Simulation summary

crystal & space group & system & method & remark & result \\
\hline
ferroelectric orthorhombic HfO$_{2}$ & - & aluminum replacing hafnium adjacent to an oxygen monovacancy, charge 0, spin 1/2, on the O site with 4 Hf at a mean 2.18 Å, about C1 symmetry, nucleus: Hf with 7 O at 2.06 to 2.25 Å, 3.75 Å from the atom with the most spin & DD-PBE0 on HSE06 geometries & the electron may be partly the host's own & N↑ − N↓ in the atom's Voronoi cell 0.005 electrons \\
ligand-exchange pathway from Ti(C$_{2}$H$_{5}$)Cl$_{3}$ + Zn(C$_{2}$H$_{5}$)$_{2}$ to Ti(C$_{2}$H$_{5}$)$_{2}$Cl$_{2}$ + Zn(C$_{2}$H$_{5}$)Cl in the gas phase & - & - & ωB97X-D3(BJ) & - & d(Ti–C) of the new bond in the first product 2.03 angstrom; Mayer bond order of the new Ti-C bond in the first product 1.11; Hirshfeld atomic charge of titanium in product 1 0.46 e; Zn-Cl bond length in the second product (bond formed by the reaction) 2.11 angstrom; Mayer bond index for the Zn-Cl bond formed in the second product 1.02; Hirshfeld (stockholder) charge on the second product's Zn atom 0.50 e \\
AlN(10$\bar{1}$0) with every surface Al capped by one NH$_{2}$ and every surface N by one H & - & reaction N-H* + Ti(NMe2)4 → N-Ti(NMe2)3* + HNMe2 (first ligand exchange), simulation box cross-sectional area: 0.93 nm2 & HSE06-D3(BJ)//r²SCAN+rVV10 & r2SCAN+rVV10 missed its lab check on barriers; other bonds change too & barrier height ΔE‡ referenced to the adsorbed reactant state 0.61 eV; ΔE$_{TS}$ (vs. separated reactants) -0.36 eV; ΔE‡_rev (from an intermediate) 0.31 eV \\
the reaction Cu(hfac)(vtms)(g) + [AlCl3]2(g) + 2 H2(g) → CuAl(s) + Al(hfac)Cl2(g) + vtms(g) + 4 HCl(g) & - & hfac: hexafluoroacetylacetonate, vtms: vinyltrimethylsilane, SiC5H12 & ωB97M(2) with measured sublimation enthalpies and rev-vdW-DF2's formation energy of the solid & the same calculation in ωB97M-V missed its lab check & ΔH(298 K) of reaction 3.29 eV \\
hydroxylated α-Al$_{2}$O$_{3}$(0001) (15.3 bridging OH/nm²) & - & Co atom (in C2CoO2; bonded to 2 C, and to 2 O of the surface) of the adsorbed product of the step O-H* + CoCp(CO)2 → O-Co(CO)2* + CpH, θ = 0.73 nm⁻² & HSE06 ΔSCF on r²SCAN+rVV10 geometries & its lab check passed, but had no case like this; its calibration, in a metal, may not carry over; the product may have lower forms; less sure, as electrons probably drifted into a level that the hole pulls down; less sure for a transition metal in a compound & Co 2p3/2 binding energy (referenced to the vacuum level of the adsorbate-free surface, calibrated to one measured line) 785.08 eV \\
the reaction NH2* → NH* + H* on Si-terminated tetragonal WSi2(112) precovered with 7.2 N per nm² & - & 1.24 nm² cell & optB88-vdW//rev-vdW-DF2 & not checked against measurements; the surface itself rearranges & reaction energy for separately adsorbed reactants and products -0.19 eV \\
bixbyite-structure Y$_{2}$O$_{3}$(111) fluorinated to 3.1 F per nm² & - & ligand transfer F* + TiCl4 → Cl* + TiFCl3, which hands Cl to a top Y atom (originally bonded to 3 O and 3 F), periodic surface cell, 1.94 nm² in area & ωB97M-V//r²SCAN+rVV10 & not checked against measurements; the reagent may bind far more strongly at the surface's O & reactant adsorption energy before reaction (negative means binding) -2.72 eV \\
solid Cr(thd)3 & - & C2/c molecular crystal, 4 f.u. per primitive unit cell, hypothetical packing using the Sc analogue as template, disorder reduced to one ordered configuration & rev-vdW-DF2 & - & mass per unit volume 1.118 g cm⁻³; lattice constant along the unique axis 17.214 angstrom \\
elementary step Pt(PF$_{3}$)$_{2}$* + * → Pt(PF$_{3}$)* + PF$_{3}$* on Pt(111) & - & - & r²SCAN+rVV10//rev-vdW-DF2 & this method puts whole depositions too far uphill & reaction energy for separately adsorbed reactants and products -0.18 eV \\
attack by H$_{2}$PO$_{4}$⁻(aq) on the SiON model cluster Si(NH$_{2}$)$_{3}$-OSiH$_{3}$ with rupture of the Si–O bond & - & associative pathway, 3 additional explicit waters, etchant concentration 1 mol/L & ωB97M-V/C-PCM//B3LYP-D4 & this method missed its lab check; probably overstates the barrier, as another protonated group would leave first & Gibbs free energy barrier at 25 °C (largest rise from the reactants or any preceding minimum) 94.8 kJ/mol; decadic logarithm of the Eyring–Polanyi rate per bond in s⁻¹ at 25 °C with etchant at 1 mol dm⁻³ -3.8 \\
Ti$_{2}$CN & I4$_{1}$/amd & migration of the niobium interstitial, ordered phase of the alloy & PBEsol on r²SCAN geometries & not checked against measurements & diffusion barrier along [010] 1.86 eV; activation energy for migration in three dimensions 2.47 eV; highest saddle-point energy along the Nb diffusion path relative to bulk Nb 10.84 eV; energy cost of the true interstitial over the most stable form, where it replaces a host atom on its site 1.31 eV; diffusion barrier between interstitial sites, excluding paths that rest on a host atom's site 1.16 eV \\
reaction Ir(CH2CHCHCH2)(Cp)* → Ir(cyclo[CCHCHCHCH])(CH2CHCHCH2)* + H* on Ir(111) precovered with 5.6 CO per nm² & - & slab area 1.61 × 10⁻¹⁴ cm² per cell & harmonic transition-state theory on rev-vdW-DF2 & this method missed its lab check on clean surfaces' barriers; the barrier may be too low, as DFT didn't follow the whole path; may be too fast, as any rise to the separated fragments isn't counted & log10(k$_{1}$/s⁻¹), forward step, T = 200 °C 11.0; log10(k$_{1}$/s⁻¹), forward step, T = 300 °C 11.4; log10(k$_{1}$/s⁻¹), forward step, T = 400 °C 11.6 \\
HF$_{2}$⁻-induced Ge-H bond rupture in the GeH(SiH$_{3}$)$_{2}$-H cluster of SiGe, with NH$_{4}$⁺, in water & - & direct mechanism with no adduct intermediate, 3 additional explicit waters, preformed etchant complex at 1 mol/L & ωB97M-V/C-PCM//B3LYP-D4 & this method missed its lab check; ωB97M-V's barriers for Ge and SiGe are far above those from measured etch rates & Gibbs free energy barrier at 25 °C (largest rise from the reactants or any preceding minimum) 139.8 kJ/mol; log10 of the Eyring rate constant per bond (s⁻¹) at 25 °C and 1 M preassociated etchant -11.7 \\
Mg(η5-C5H5)2 on clean palladium (111) & - & coverage 0.95 per nm², reacted: split into MgC5H5 (on Pd) and C5H5 (on Pd), 5 Mg-C bonds opened & vdW-DF2 & - & length of the shortest adsorbate-to-surface Mg-Pd bond 2.68 angstrom \\
adsorbate-free Co(0001) & - & surface Co atom (bonded to 9 Co, and to 2 C of the adsorbate; 0.1 Å above the adsorbate-free surface's top heavy atom; one of 2 alike) beside intact adsorbed PhSH, θ = 1.19 nm⁻² & r²SCAN on r²SCAN+rVV10 geometries & at best metastable, as a reacted form is lower & ground-state QTAIM charge of Co 0.12 e; Bader charge on core-ionised Co, counting the hole's positive charge 0.01 e; ground-state spin moment on the cobalt atom 1.62 μB; Co atomic spin moment (core-hole state) 0.33 μB \\
Ni$_{2}$Al$_{3}$ & P$\bar{3}$m1 & free-standing [0001] NW (diameter 0.59 nm), 10-atom Al$_{6}$Ni$_{4}$ repeat unit & r2SCAN meta-GGA & this method missed its lab check on elements' work functions; counted from a Fermi level inside its gap & work function 4.39 eV \\
formation of Al(N(CH$_{3}$)$_{2}$)2* and acac* from (acac)Al(N(CH$_{3}$)$_{2}$)2* on RuAl(110) terminated by both Al and Ru atoms & - & acac: acetylacetonate & harmonic transition-state theory on rev-vdW-DF2 & this method missed its lab check on barriers & log10(k$_{1}$/s⁻¹), forward step, T = 200 °C 7.4; log10(k$_{1}$/s⁻¹), forward step, T = 300 °C 8.6; log10(k$_{1}$/s⁻¹), forward step, T = 400 °C 9.5; log10 of the reverse reaction rate per site in s⁻¹ at unit coverages and 300 °C 12.5; log₁₀ of the surface reaction probability per collision from the gas phase at 300 °C 0.0 \\
hexagonal La2O3 & P-3m1 & Ge on La's site next to a vacancy of O, charge +1, on the O site with 4 La at 2.37 to 2.45 Å, atom: O with 1 Ge at 1.92 Å and 3 La at 2.37 to 2.41 Å, 1.9 Å from the defect & PBEsol ΔSCF on r²SCAN geometries & such values missed their lab check & O 1s BE shift referenced to the same crystallographic site in the pristine host 0.63 eV; O 1s XPS chemical shift vs. the mean of all oxygen sites in the defect-free crystal 0.76 eV \\
hafnon (HfSiO$_{4}$) & - & phosphorus replacing silicon adjacent to phosphorus replacing silicon, charge -1, spin 1/2, about C1 symmetry, nucleus: P with 3 O at 1.55 to 1.58 Å and 1 P at 2.23 Å, part of the defect, 2.23 Å from the atom with the most spin & HSE06 hybrid DFT & this charge is never the stable one; the isotropic part lacks core polarization & ³¹P principal hyperfine coupling constant (smallest in magnitude) 560 MHz; ³¹P A-tensor principal component of second-largest magnitude 566 MHz; largest-magnitude principal value of the ³¹P hyperfine tensor 645 MHz \\
(0001) surface of β-Si$_{3}$N$_{4}$ with OH and NH coverages of 6.0 and 6.0 nm⁻² & - & ordered monolayer of the silanetriol C6H3F5O3Si (O-H* + R-Si(OH)3 → O-Si(OH)2R* + H2O, R = pentafluorophenyl), coverage 2 molecules nm⁻², 1 per surface cell & rev-vdW-DF2 & the silanes aren't cross-linked & average number of molecule–surface bonds 1 per molecule; Si–O adsorption bond length (Si of the molecule, O of the surface) 1.63 angstrom \\
the reaction Al(N(CH3)2)Br* → AlBr* + N(CH3)2* on Al-terminated D023-ZrAl3(110) & - & - & rev-vdW-DF2 & this method missed its lab check & E$_{a}$ from the adsorbed reactant 0.91 eV \\
Ta$_{2}$N & P$\bar{3}$1m & zinc replacing tantalum, rich limits from the elemental reference phases or the onset of spontaneous vacancy formation, neglecting secondary compound phases & PBEsol on r²SCAN geometries & not checked against measurements & solution energy of Zn under Ta-rich conditions, relative to bulk Zn 2.38 eV; solution energy of Zn under N-rich conditions, relative to bulk Zn 0.79 eV \\
sliding vdW heterobilayer (top layer MgCl$_{2}$, bottom layer SnS$_{2}$, 0° twist, initial stacking AbC AbC, final stacking AbC BcA) & - & stacking listed bottom to top, anions in uppercase, layers strained to a common in-plane lattice constant & rev-vdW-DF2 & not checked against measurements; this method probably binds layers somewhat too strongly & E$_{b}$ in AbC AbC stacking 13.54 meV/Å^2; sliding activation energy out of AbC AbC stacking 12.00 meV per unit cell; area-normalized sliding barrier from AbC AbC stacking 1.034 meV/Å^2; sliding barrier out of AbC BcA stacking 10.26 meV per unit cell \\
polar Pca2₁ Hf$_{0.5}$Zr$_{0.5}$O$_{2}$ with cation-site Sc and anion-site H fractions of 3.12% and 1.56% respectively & - & zero pressure, one Zr$_{16}$Hf$_{15}$ScO$_{63}$H SQS & r2SCAN meta-GGA & not checked against measurements & average high-frequency dielectric constant ε$_{∞}$ 4.88 \\